With DFT-PBE, we obtain for a (100)-oriented surface of monoclinic RuPdGe2 (P21, monoclinic) (4.9 Å thick layer) an EA of 4.5 eV.

Calculations on orthorhombic BiSbO2Br2 (Imma, orthorhombic) with PBE+D3(BJ) yield a reciprocal of the direction-averaged inverse hole effective mass of 1.267 m₀, a VRH shear modulus G of 24.23 GPa, an E_VRH of 60.57 GPa, a Γ-point frequency of the computational cell's topmost phonon branch of 489.5 1/cm, an enthalpy of mixing ΔH_mix from the P4/nmm end members BiOBr and SbOBr of -14.30 meV/atom and a ν (Hill average) of 0.250.